Computed values

| compound | case | theory | remark | result |
|---|---|---|---|---|
| gaseous Si(vinyl)Cl⁻ | doublet, anion of: chloro(vinyl)silicon | ωB97X-D3(BJ) | - | Si Hirshfeld charge -0.25 e; total Hirshfeld charge on the vinyl (C2H3) moiety -0.43 e; Cl Hirshfeld charge -0.33 e; unpaired spin population on silicon from Hirshfeld analysis 0.66; spin population on the CH=CH2 group (Hirshfeld) 0.29; unpaired spin population on chlorine from Hirshfeld analysis 0.06 |
| gaseous SiMe(NCO)⁻ | doublet, anion of: (isocyanato)(methyl)silicon | ωB97X-D3(BJ) | - | Si Hirshfeld charge -0.25 e; Hirshfeld (stockholder) charge of the coordinated methyl group -0.27 e; Hirshfeld charge on the isocyanato ligand -0.48 e; unpaired spin population on silicon from Hirshfeld analysis 0.79; CH3 spin population (Hirshfeld) 0.10; Hirshfeld spin population on the isocyanato ligand 0.12 |
| gaseous SiF4(PMe3) | name: tetrafluoro(trimethylphosphine)silicon | ωB97X-D3(BJ) | - | Si Hirshfeld charge 0.48 e; minimum Hirshfeld charge on a single F atom -0.24 e; highest Hirshfeld charge on any F atom -0.21 e; Hirshfeld charge on the trimethylphosphine ligand 0.39 e |
| gaseous SiFCl3 | name: trichlorofluorosilane | ωB97X-D3(BJ) | - | Si Hirshfeld charge 0.42 e; F Hirshfeld charge -0.18 e; partial charge per Cl atom (Hirshfeld) -0.08 e |
| gaseous Si(OH)(OMe)3 | name: hydroxytrimethoxysilane | ωB97X-D3(BJ) | - | Si Hirshfeld charge 0.55 e; Hirshfeld charge on the OH ligand -0.14 e; Hirshfeld charge on each methoxy ligand -0.14 e |
| gaseous Si(NEt2)(OMe)2⁻ | singlet, anion of: (diethylamido)dimethoxosilicon | ωB97X-D3(BJ) | - | Si Hirshfeld charge 0.02 e; Hirshfeld charge of the diethylamido group -0.37 e; Hirshfeld charge of the least positive methoxo (OCH₃) ligand -0.33 e; max q_Hirshfeld(OMe ligand) -0.32 e |
| gaseous SiH2(NCMe)⁻ | doublet, in loosely held pieces, anion of: (acetonitrile)dihydridosilicon | ωB97X-D3(BJ) | - | Si Hirshfeld charge -0.55 e; unpaired spin population on silicon from Hirshfeld analysis 0.86 |
| gaseous SiH2Ph⁻ | singlet, anion of: dihydrido(phenyl)silicon | ωB97X-D3(BJ) | - | Si Hirshfeld charge -0.27 e; Hirshfeld charge on each terminal H atom bonded to the central Si -0.15 e; Hirshfeld charge on the phenyl ligand -0.43 e |
| gaseous SiHBr3⁻ | doublet, anion of: tribromosilane | ωB97X-D3(BJ) | - | Si Hirshfeld charge 0.08 e; H Hirshfeld charge -0.10 e; minimum Hirshfeld charge on a single Br atom -0.37 e; highest Hirshfeld charge on any Br atom -0.25 e; unpaired spin population on silicon from Hirshfeld analysis 0.50; unpaired spin population on hydrogen from Hirshfeld analysis 0.02 |
| gaseous SiH2(PMe3)⁻ | doublet, in loosely held pieces, anion of: dihydrido(trimethylphosphine)silicon | ωB97X-D3(BJ) | the ion is at best metastable | Si Hirshfeld charge -0.53 e; unpaired spin population on silicon from Hirshfeld analysis 0.88 |
| gaseous Si(CF3) | name: (trifluoromethyl)silicon | ωB97X-D3(BJ) | - | Si Hirshfeld charge 0.21 e; Hirshfeld charge of the trifluoromethyl group -0.21 e; unpaired spin population on silicon from Hirshfeld analysis 0.90; Hirshfeld spin on the CF3 fragment 0.10 |
| gaseous SiHMeCl2 | name: dichloro(methyl)silane | ωB97X-D3(BJ) | - | Si Hirshfeld charge 0.36 e; net Hirshfeld charge on the single-atom hydrogen ligand of the central silicon -0.06 e; Hirshfeld (stockholder) charge of the coordinated methyl group -0.05 e; partial charge per Cl atom (Hirshfeld) -0.12 e |
| gaseous Si(allyl)H3 | name: (allyl)silane | ωB97X-D3(BJ) | - | Si Hirshfeld charge 0.31 e; net Hirshfeld charge on the allyl ligand -0.09 e; Hirshfeld charge on each terminal H atom bonded to the central Si -0.07 e |
| gaseous SiMe3(OEt) | name: ethoxytrimethylsilane | ωB97X-D3(BJ) | - | Si Hirshfeld charge 0.43 e; lowest net Hirshfeld charge of an individual CH₃ ligand -0.10 e; most positive Hirshfeld partial charge among the CH3 ligands -0.08 e; Hirshfeld charge on the ethoxy ligand -0.16 e |
| gaseous SiOF2 | name: difluorooxosilicon | ωB97X-D3(BJ) | - | Si Hirshfeld charge 0.76 e; O Hirshfeld charge -0.45 e; partial charge per F atom (Hirshfeld) -0.15 e |
| gaseous SiF(OH)2⁺ | singlet, cation of: fluorodihydroxosilicon | ωB97X-D3(BJ) | - | Si Hirshfeld charge 0.98 e; F Hirshfeld charge -0.09 e; net charge of each hydroxo group from Hirshfeld population analysis 0.05 e |
| gaseous SiMeCl⁻ | doublet, anion of: chloro(methyl)silicon | ωB97X-D3(BJ) | - | Si Hirshfeld charge -0.34 e; Hirshfeld (stockholder) charge of the coordinated methyl group -0.29 e; Cl Hirshfeld charge -0.37 e; unpaired spin population on silicon from Hirshfeld analysis 0.83; CH3 spin population (Hirshfeld) 0.10; unpaired spin population on chlorine from Hirshfeld analysis 0.07 |
| gaseous SiHF2Br⁻ | doublet, anion of: bromodifluorosilane | ωB97X-D3(BJ) | - | Si Hirshfeld charge 0.16 e; H Hirshfeld charge -0.12 e; minimum Hirshfeld charge on a single F atom -0.30 e; highest Hirshfeld charge on any F atom -0.26 e; Br Hirshfeld charge -0.48 e; unpaired spin population on silicon from Hirshfeld analysis 0.62 |
| gaseous SiF⁻ | triplet, anion of: fluorosilylidyne radical | ωB97X-D3(BJ) | - | Si Hirshfeld charge -0.68 e; F Hirshfeld charge -0.32 e; unpaired spin population on silicon from Hirshfeld analysis 1.88; unpaired spin population on fluorine from Hirshfeld analysis 0.12 |
| gaseous SiF2BrI⁺ | doublet, cation of: bromodifluoroiodosilane | ωB97X-D3(BJ) | - | Si Hirshfeld charge 0.56 e; partial charge per F atom (Hirshfeld) -0.12 e; Br Hirshfeld charge 0.18 e; I Hirshfeld charge 0.51 e; unpaired spin population on silicon from Hirshfeld analysis 0.01; per-atom F Hirshfeld spin population 0.00 |
| gaseous Si(tBu)F3⁻ | doublet, anion of: (tert-butyl)trifluorosilane | ωB97X-D3(BJ) | the ion is at best metastable | Si Hirshfeld charge 0.19 e; net Hirshfeld charge on the tert-butyl fragment -0.33 e; minimum Hirshfeld charge on a single F atom -0.30 e; highest Hirshfeld charge on any F atom -0.27 e; unpaired spin population on silicon from Hirshfeld analysis 0.67; Hirshfeld spin population on the tert-butyl ligand 0.10 |
| gaseous Si(iPr)F3⁺ | doublet, cation of: trifluoro(isopropyl)silane | ωB97X-D3(BJ) | - | Si Hirshfeld charge 0.74 e; isopropyl Hirshfeld charge 0.61 e; partial charge per F atom (Hirshfeld) -0.12 e; unpaired spin population on silicon from Hirshfeld analysis 0.19; Hirshfeld spin population on the isopropyl ligand 0.72; per-atom F Hirshfeld spin population 0.03 |
| gaseous Si(NC4H8)⁺ | singlet, cation of: (pyrrolidino)silicon | ωB97X-D3(BJ) | - | Si Hirshfeld charge 0.70 e; Hirshfeld charge on the pyrrolidino ligand 0.30 e |
| gaseous Si(OEt)3⁻ | singlet, anion of: triethoxosilicon | ωB97X-D3(BJ) | - | Si Hirshfeld charge 0.03 e; Hirshfeld charge on each ethoxo ligand -0.34 e |
| gaseous SiCpCl⁺ | doublet, cation of: chloro(cyclopentadienyl)silicon | ωB97X-D3(BJ) | - | Si Hirshfeld charge 0.47 e; charge on the Cp moiety from Hirshfeld population analysis 0.53 e; Cl Hirshfeld charge 0.00 e; unpaired spin population on silicon from Hirshfeld analysis 0.55; Hirshfeld spin population on the Cp ligand 0.24; unpaired spin population on chlorine from Hirshfeld analysis 0.21 |
| gaseous SiCpF2 | name: (cyclopentadienyl)difluorosilicon | ωB97X-D3(BJ) | - | Si Hirshfeld charge 0.43 e; charge on the Cp moiety from Hirshfeld population analysis -0.03 e; partial charge per F atom (Hirshfeld) -0.20 e; unpaired spin population on silicon from Hirshfeld analysis 0.74; Hirshfeld spin population on the Cp ligand 0.14; per-atom F Hirshfeld spin population 0.06 |
| gaseous Si(OH)2(OMe)2⁺ | doublet, cation of: dihydroxydimethoxysilane | ωB97X-D3(BJ) | - | Si Hirshfeld charge 0.66 e; net charge of each hydroxo group from Hirshfeld population analysis -0.05 e; Hirshfeld charge of the least positive methoxo (OCH₃) ligand 0.04 e; max q_Hirshfeld(OMe ligand) 0.41 e; unpaired spin population on silicon from Hirshfeld analysis 0.01; spin population on each coordinated hydroxide from Hirshfeld analysis 0.01 |
| gaseous SiF3I⁺ | doublet, cation of: trifluoroiodosilane | ωB97X-D3(BJ) | - | Si Hirshfeld charge 0.70 e; partial charge per F atom (Hirshfeld) -0.12 e; I Hirshfeld charge 0.66 e; unpaired spin population on silicon from Hirshfeld analysis 0.03; per-atom F Hirshfeld spin population 0.00; unpaired spin population on iodine from Hirshfeld analysis 0.96 |
| gaseous SiFClBrI⁺ | doublet, cation of: bromochlorofluoroiodosilane | ωB97X-D3(BJ) | - | Si Hirshfeld charge 0.45 e; F Hirshfeld charge -0.13 e; Cl Hirshfeld charge 0.05 e; Br Hirshfeld charge 0.17 e; I Hirshfeld charge 0.46 e; unpaired spin population on silicon from Hirshfeld analysis 0.01 |
| gaseous Si(OH)2(OMe)⁺ | singlet, cation of: dihydroxo(methoxo)silicon | ωB97X-D3(BJ) | - | Si Hirshfeld charge 0.89 e; net charge of each hydroxo group from Hirshfeld population analysis 0.02 e; Hirshfeld (stockholder) charge of coordinated methoxide 0.07 e |
| gaseous SiMe3(tBu) | name: (tert-butyl)trimethylsilane | ωB97X-D3(BJ) | - | Si Hirshfeld charge 0.38 e; Hirshfeld group charge of each methyl ligand -0.10 e; net Hirshfeld charge on the tert-butyl fragment -0.08 e |
| gaseous SiCl3(OH)⁻ | doublet, anion of: trichloro(hydroxy)silane | ωB97X-D3(BJ) | - | Si Hirshfeld charge 0.19 e; minimum Hirshfeld charge on a single Cl atom -0.39 e; highest Hirshfeld charge on any Cl atom -0.26 e; Hirshfeld charge on the OH ligand -0.22 e; unpaired spin population on silicon from Hirshfeld analysis 0.55; lowest Hirshfeld atomic spin density among the Cl atoms 0.07 |